orthorhombic LaY2ScNi4 (space group Pmm2)
functional: r²SCAN
weighted surface energy of the Wulff shape: 1.02 J/m^2
relative area of the most exposed facet family in the Wulff construction: 38 %
ECS flatness: 1.52
Wulff shape elongation: 1.06
sphericity (Wulff construction): 0.88
formation energy E_f of 5 nm NPs: -0.167 eV/atom

hexagonal KHf2Ta3N6 (space group P-6m2)
functional: r²SCAN
weighted surface energy of the Wulff shape: 1.12 J/m^2
relative area of the most exposed facet family in the Wulff construction: 57 %
ECS flatness: 2.07
Wulff shape elongation: 1
sphericity (Wulff construction): 0.84
formation energy E_f of 5 nm NPs: -1.216 eV/atom

tetragonal Mn4Fe10Hg3 (space group P-4m2)
functional: r²SCAN
weighted surface energy of the Wulff shape: 0.79 J/m^2
relative area of the most exposed facet family in the Wulff construction: 64 %
Wulff shape elongation: 1

monoclinic ScHf5O11(OH) (space group P2_1/c)
functional: r²SCAN
weighted surface energy of the Wulff shape: 0.94 J/m^2
relative area of the most exposed facet family in the Wulff construction: 58 %
ECS flatness: 2.85
Wulff shape elongation: 1.1
sphericity (Wulff construction): 0.75
formation energy E_f of 5 nm NPs: -3.477 eV/atom